DFT results

crystal & case & functional & remark & quadrupole coupling C_Q of ¹¹⁵In [MHz] \\
\hline
low-density a-InGaZnO4 (ρ = 5.53 g/cm³) & In atom (bonded to 6 O at 2.11 to 2.25 Å), undefected host, quenched structure no. 7 & r²SCAN with semicore states & such values missed their lab check, which had only other elements; a learned potential made the glass & -120 \\